Computed values

DFT (r2SCAN) gives tiemannite (mercury selenide) (uniaxially strained by -1% along [111]) a calculated energy band gap of 0.00 eV. Experiment gives unstrained HgSe (F-43m) a band gap of 0.0 eV (zero-gap material).
PET-MAD-S 1.6 (machine-learned potential) predicts that Cs1 F6 Rb1 S1 in P3m1 has a minimum optical phonon frequency ω_min at the Γ point (imaginary modes negative) of 69.44 1/cm.
hybrid DFT (HSE06) predicts that Hf1 Zn2 Zr3 in P4mm has a volume of 20.4 Å³ per atom.
DFT (r2SCAN) predicts that body-centered cubic niobium (uniaxially strained by +0.75% along [001]) has a calculated density of 8.548 g cm⁻³, a mean nearest-neighbour (NN) spacing of 2.862 Å, a minimum first-shell coordination distance d_min of Nb of 2.862 Å, a distance from niobium to the furthest atom in its first coordination sphere of 2.862 Å and an average Poisson strain of -0.249 %. In experiments on unstrained Nb (Im-3m), the density is 8.6 g/cm³ (fibre).
r2SCAN+rVV10 gives Ge1 O4 Si1 in Cmmm a volume of 8.6 Å³ per atom.
DD-r2SCANH predicts that Br6 Na2 Pb1 Sr1 in R3 has a calculated minimum direct energy gap of 6.195 eV.
DFT (r2SCAN) gives BeZn4SeTe4 in Imm2 (+1.5% biaxial strain in the (100) plane) an a-axis lattice constant of 4.158 Å, a b of 4.259 Å, a cell parameter along the c axis of 30.15 Å, a calculated density of 5.348 g cm⁻³, a mean nearest-neighbour (NN) spacing of 2.559 Å and a minimum first-shell coordination distance d_min of Zn of 2.504 Å.
hybrid DFT (HSE06) gives Ba2 Nb1 O6 Tl1 in Fm-3m (remark: without LO-TO splitting) a highest optical phonon frequency at Γ of 809 1/cm.